a free-standing (100) film of 6 cation layers cut from polar orthorhombic (Pca21) HfO2 (polar axis c, with 2 × (O added as a peroxide) on each face per 25 Å² cell) was studied in r2SCAN+rVV10 (remark: not checked against measurements), where its distance between cation planes 1 and 2, counting inward from the surface (average of top and bottom faces) equals 2.622 Å, its distance between cation planes 2 and 3, counting inward from the surface (average of top and bottom faces) equals 2.627 Å and its distance between cation planes 3 and 4, counting inward from the surface (average of top and bottom faces) equals 2.621 Å.

a freestanding (110)-oriented tetragonal ZrO2 (P42/nmc) thin film with a thickness of 8 cation layers (both surfaces with 2 × (2 F in place of one O) per 26 Å² cell each, indexed to a 3.6 Å × 3.6 Å × 5.2 Å cell) was studied in r2SCAN+rVV10 (remark: not checked against measurements; it may have no barrier to the lower form; only metastable), where its distance between cation planes 1 and 2, counting inward from the surface (average of top and bottom faces) equals 2.742 Å, its distance between cation planes 2 and 3, counting inward from the surface (average of top and bottom faces) equals 2.490 Å, its distance between cation planes 3 and 4, counting inward from the surface (average of top and bottom faces) equals 2.555 Å and its distance between cation planes 4 and 5, counting inward from the surface (average of top and bottom faces) equals 2.542 Å.

Within r2SCAN+rVV10, an m-Hf0.5Zr0.5O2 (001) slab in vacuum (P21/c, 6 cation layers) (hafnium and zirconium occupying alternate planes, 2 HCl added to each face of the 27 Å² cell) (remark: not checked against measurements; sensitive to the arrangement of H) is found to have a vertical distance from cation layer 1 to cation layer 2, counted from the face where the vacuum level is higher of 2.637 Å, a vertical distance from cation layer 2 to cation layer 3, counted from the face where the vacuum level is higher of 2.626 Å, a vertical distance from cation layer 3 to cation layer 4, counted from the face where the vacuum level is higher of 2.625 Å, a vertical distance from cation layer 4 to cation layer 5, counted from the face where the vacuum level is higher of 2.628 Å and a vertical distance from cation layer 5 to cation layer 6, counted from the face where the vacuum level is higher of 2.635 Å.

Within r2SCAN+rVV10, a free-standing (101)-oriented anatase TiO2 film (I41/amd, 4 cation layers thick) (relaxed in-plane lattice parameters, as-cut surface areas, clean surfaces) (remark: not checked against measurements) is found to have a distance between cation planes 1 and 2, counting inward from the surface (average of top and bottom faces) of 3.526 Å and a distance between cation planes 2 and 3, counting inward from the surface (average of top and bottom faces) of 3.504 Å.